HfSn3S5Se3 (space group R3m) by PBEsol+SOC (remark: doubtful: it includes the strain energy of another functional's geometry) → formation energy -0.62 eV/atom
YScS₃ (space group No. 12) by r2SCAN+D3(BJ) → mean distance from Sc to its 6 nearest neighbours 2.639 Å, mean distance from Y to its 6 nearest neighbours 2.734 Å
Ca₃NbN₃ (space group No. 63) by DFT-PBEsol → transverse speed of sound in a polycrystal 3.584 km/s, elastic Debye temperature 464.8 K
PdRhIn₂ (space group No. 225) by DFT-HSE06 → calculated band gap 0.00 eV
Cu₂SiO₃ (space group No. 44) by DFT-PBEsol → formation energy -1.35 eV/atom
BaSrIn₂O₆ (space group No. 225) by DFT-PBEsol (remark: doubtful: the cell and its end members may not have kept one structure) → energy of mixing from BaInO3 and SrInO3 in the Pm-3m structure 2.519 meV/atom
Sc₄Se₃STe₂ (space group No. 5), (010)-plane biaxial strain: +1% by HSE03+SOC → calculated band gap 1.23 eV
Li₂RhSb (space group No. 216) by rev-vdW-DF2 (remark: without LO-TO splitting) → highest zone-center phonon frequency 373 cm-1
CsRbLi₂Se₂ (space group No. 99) by OFR2 → hole mass (harmonic mean over directions) 0.955 m_e
Co₂PdPt₅ (space group No. 139), +2.4% strain applied along the [001] axis by LDA (VWN) → density of states within about 0.2 eV of the Fermi level 1.514 states/eV per atom, spin polarisation near the Fermi level -47.53 %, largest spin moment on one atom 1.949 μB
Zr₃ScAg₄ (space group No. 107) by DFT-HSE06 → calculated band gap 0.00 eV
SbScO₃ (space group No. 160) by HISS → mean electron effective mass 0.57 m_e
MoGeSi (space group I4mm) by DFT-r2SCAN → resistivity times mean free path, ρλ (along c) 55.95 10⁻¹⁶ Ω m²
HfTa₃C₄ (space group No. 65) by PET-OMat-S (machine-learned potential) → formation energy -0.76 eV/atom
Sn₂Pb₅Si (space group No. 156) by WC → density of states within about 0.2 eV of the Fermi level 0.283 states/eV per atom
Cs2SiAsP (space group Ima2) by r2SCAN+D4 (remark: doubtful: it includes the strain energy of another functional's geometry) → formation energy -0.60 eV/atom